Calculated properties

Within dielectric-dependent PBE0, the a-Lu2O3/Si insulator-semiconductor interface (remark: a learned potential made the glass; this method failed its lab check) is found to have a calculated band-gap energy of the gate insulator of 5.494 eV.
Within r2SCAN with HSE06 band edges, ScNi on H-terminated diamond(110) (remark: this method failed its lab check) is found to have a barrier height ΦBn of 4.33 eV and a barrier height ΦBp of 0.97 eV.
Within DFT (r2SCAN), a Pt3Mn gate electrode on a-Al2O3 (remark: a learned potential made the glass; this method failed a lab check: effective work function on HfO₂) is found to have an effective gate work function φm,eff of 5.178 eV.
Within r2SCAN+rVV10, P4/nmm CuMnAs(001) on P63mc BeO(10-10) (remark: this method failed a lab check: work of separation) is found to have an interfacial work of separation of 1.04 J/m^2.
Within r2SCAN+rVV10, a Zn(0001) coating on HfO2(110) (polar orthorhombic hafnia structure) (remark: this method failed a lab check: a work of adhesion's change between two substrates) is found to have an interfacial work of separation of 1.02 J/m^2, a work of adhesion Wad (at most 2γ_metal) of 1.02 J/m^2 and an equilibrium wetting angle θeq of 41 °.
Within r2SCAN+rVV10, Pm-3n V3Sb(100) on Fm-3m ScN(100) (remark: this method failed a lab check: work of separation) is found to have an interfacial work of separation of 2.09 J/m^2.
Within DFT (r2SCAN), the PtGe2/c-BN(110) interface is found to have an areal energy density of the interface of 3.83 J/m^2.
Fm-3m PtIn2(111)/R-3 MgTiO3(0001) was studied in r2SCAN+rVV10, where its minimum interfacial distance equals 2.42 Å and its interfacial dipole energy equals 1.03 eV.
Within r2SCAN with HSE06 band edges, the NiGe/diamond(110) interface (remark: this method failed its lab check) is found to have a barrier height ΦBn of 4.44 eV and a barrier height ΦBp of 0.85 eV.
the a-Ga0.8Mg0.2O1.4/GaN insulator-semiconductor interface was studied in DFT (r2SCAN) (remark: a learned potential made the glass), where its mass density of the insulator equals 4.730 g cm⁻³ and its optical permittivity of the dielectric equals 3.344.
F-43m InP(111)A/F-43m GaAs(111)B, coincidence cell 3 was studied in r2SCAN+rVV10 (remark: not checked against measurements), where its valence band discontinuity ΔEv (positive if higher in the film) equals -0.23 eV and its conduction band discontinuity ΔEc (positive if higher in the film) equals -0.10 eV. Measurements on the interface of InP with GaAs find a conduction band offset of 0.43 eV (in size).
Within r2SCAN+rVV10, R-3m YOF(0001)/P-3m1 BaMg2Bi2(0001) is found to have an interfacial work of separation of 0.39 J/m^2, a minimum interfacial distance of 2.04 Å and an interfacial dipole energy of -1.17 eV.
Na(110) on Zr-ended Zr2SnC(0001) (211 MAX structure) was studied in r2SCAN+rVV10, where its interfacial work of separation equals 1.37 J/m^2, its work of adhesion Wad (at most 2γ_metal) equals 0.53 J/m^2, its equilibrium wetting angle θeq equals 0 ° and its interfacial spacing d equals 3.02 Å.
Sn substituting for Ga or In at the In0.5Ga0.5As/InP(001) interface (1.43 x 10^14 cm^-2) was studied in DFT (r2SCAN), where its interface segregation energy with respect to a bulk-like site in InP equals -0.18 eV, its interface segregation energy with respect to a bulk-like site in In0.5Ga0.5As equals 0.04 eV and its ΔE for solute transfer (bulk InP → bulk In0.5Ga0.5As) equals -0.22 eV.
Within r2SCAN+rVV10, Sc(0001) on NiSi(111) (MnP structure) is found to have an interfacial spacing d of 1.48 Å.
Within r2SCAN+rVV10 with HSE06 band edges, Fm-3m CoSi2(110) deposited on C2/c VS4(010) (remark: this method failed a lab check: a barrier's change between two metals on one substrate) is found to have a barrier height ΦBn of 1.10 eV and a barrier height ΦBp of 0.46 eV.
Fd-3m LaNi2(110)/Pm-3m LaAlO3(110) was studied in r2SCAN+rVV10, where its minimum interfacial distance equals 1.98 Å and its interfacial dipole energy equals -1.03 eV.
Within DFT (r2SCAN), Na on CdS(0001) is found to have an areal energy density of the interface of -3.14 J/m^2.
the Sc3Si5/Si(100) interface, with segregated W was studied in DFT (r2SCAN), where its areal energy density of the interface equals 1.05 J/m^2.
Within r2SCAN+rVV10, the Ru(0001)/ML ZrNCl junction is found to have an ideal work of separation (unrelaxed) of 0.560 J/m^2, a height of the monolayer above the substrate surface of 2.651 Å, a work function Φ of the contact of 5.110 eV and a vacuum level shift on adding the 2D layer of -0.457 eV.
Within HSE06 + spin-orbit coupling, the junction between In0.375Ga0.625As0.9375Sb0.0625 and InGaAs (In fraction 0.5625) grown on InP(110) is found to have a conduction band discontinuity ΔEc (positive if higher in the second layer) of -0.005 eV, a valence band discontinuity ΔEv (positive if higher in the first layer) of 0.092 eV, a calculated bandgap of the first layer of 0.522 eV and a calculated bandgap of the second layer of 0.608 eV.
Fm-3m ScAs(100) on F-43m BeSe(100) was studied in r2SCAN+rVV10 (remark: this method failed a lab check: work of separation), where its interfacial work of separation equals 0.64 J/m^2.
Pm-3m MgAu(100)/P6/mmm BaAg5(11-21) was studied in r2SCAN+rVV10, where its interfacial work of separation equals 2.03 J/m^2, its minimum interfacial distance equals 2.71 Å and its V_CPD equals 1.48 eV.
Within r2SCAN+rVV10 with HSE06 band edges, a Pd(001) coating on GeO2(0001) (quartz structure) is found to have a barrier height ΦBn of 0.53 eV.